DFT results

1. iron(III) oxyfluoride (#31): r²SCAN+rVV10 density 4.66 g/cm³, formation energy with respect to competing phases -2 meV/atom, cohesive energy 5.03 eV per atom [lab value: FeOF (rutile, P42/mnm): density = 4.58 g/cm³ (X-ray density, X-ray cell)]
2. BaZrSi3O9 (P-6c2): r²SCAN density 3.78 g/cm³, formation energy with respect to competing phases -10 meV/atom, cohesive energy 6.67 eV per atom [lab value: density = 3.82 g/cm³ (bazirite, natural mineral)]
3. Ca1 Fe1 Si1 (#129): r²SCAN+rVV10 density 3.61 g/cm³, formation energy with respect to competing phases 61 meV/atom, cohesive energy 4.35 eV per atom, Fermi-level density of states 0.10 per eV per atom
4. K5AuSb2 (R-3m): r²SCAN density 3.60 g/cm³, formation energy with respect to competing phases -17 meV/atom, cohesive energy 2.20 eV per atom
5. magnesium tin nitride (#123), non-spin-polarized: r²SCAN density 6.43 g/cm³, cohesive energy 3.95 eV per atom, Fermi-level density of states 0.087 per eV per atom
6. marcasite-type RuAs2 (Pnnm): r²SCAN density 8.24 g/cm³, formation energy with respect to competing phases -139 meV/atom, cohesive energy 4.46 eV per atom [lab value: density = 8.364 g/cm³ (loellingite, 298 K)]
7. Li1 Mn1 O1 (#139): PBE density 3.67 g/cm³, cohesive energy 4.16 eV per atom, Fermi-level density of states 0.10 per eV per atom
8. trimanganese tetroxide (#141): PBE density 4.80 g/cm³, formation energy with respect to competing phases -54 meV/atom, cohesive energy 5.07 eV per atom [lab value: density = 4.84 g/cm³ (hausmannite, given as specific gravity), cohesive energy = 3226.6 kJ/mol (enthalpy of atomisation at 298 K)]
9. CaIrAs (P213): r²SCAN density 7.86 g/cm³, formation energy with respect to competing phases 29 meV/atom, cohesive energy 4.88 eV per atom, Fermi-level density of states 0.20 per eV per atom
10. As3 Ba1 Na1 Zn3 (#129): r²SCAN density 5.49 g/cm³, formation energy with respect to competing phases 18 meV/atom, cohesive energy 2.73 eV per atom
11. Cr1 Fe1 O6 Sr2 (#1): r²SCAN+U density 5.45 g/cm³, formation energy with respect to competing phases 67 meV/atom
12. Ge2 Lu1 Rh1 (#71): r²SCAN density 9.65 g/cm³, cohesive energy 5.20 eV per atom, Fermi-level density of states 0.246 per eV per atom
13. indium oxide hydroxide (#31): PBE density 5.89 g/cm³, formation energy with respect to competing phases 4 meV/atom, cohesive energy 4.08 eV per atom [lab value: density = 6.25 g/cm³ (X-ray density)]
14. Cs1 Fe3 O4 (#112): r²SCAN+U density 3.60 g/cm³, formation energy with respect to competing phases 130 meV/atom
15. CdFeOCl3 (P2/m): r²SCAN+U density 2.87 g/cm³, formation energy with respect to competing phases 110 meV/atom
16. Ba1 O4 Ra3 Si2 (#11): r²SCAN density 6.43 g/cm³, cohesive energy 5.01 eV per atom
17. SbTeI (C2/m): r²SCAN+D3 density 5.81 g/cm³, formation energy with respect to competing phases -24 meV/atom [lab value: SbTeI (Pnma): density = 5.96 g/cm³ (298 K, X-ray)]
18. Al8 Lu1 Mn4 (#139): r²SCAN density 5.13 g/cm³, formation energy with respect to competing phases -8 meV/atom, cohesive energy 3.90 eV per atom, Fermi-level density of states 0.27 per eV per atom
19. Br1 H5 O2 (#12): r²SCAN+rVV10 density 2.31 g/cm³, cohesive energy 3.28 eV per atom [lab value: Br1 H5 O2 (P21/c): density = 2.204 g/cm³ (single crystal, 83 K, X-ray density, X-ray diffraction)]
20. O4 Si1 V1 (#109): r²SCAN+U density 4.52 g/cm³, formation energy with respect to competing phases 86 meV/atom
21. Ba2Ca3AuSb3 (P63cm): r²SCAN density 5.21 g/cm³, formation energy with respect to competing phases 57 meV/atom, cohesive energy 3.54 eV per atom
22. As6 Ba3 Fe8 Ge2 (#38): r²SCAN density 5.65 g/cm³, formation energy with respect to competing phases 99 meV/atom, cohesive energy 4.05 eV per atom
23. Mn1 O4 Sc1 Ti1 (#74): r²SCAN+U density 4.19 g/cm³, formation energy with respect to competing phases 104 meV/atom
24. Co1 Fe1 O6 Sr2 (#139): r²SCAN density 5.80 g/cm³, formation energy with respect to competing phases 39 meV/atom, cohesive energy 5.12 eV per atom, Fermi-level density of states 0.34 per eV per atom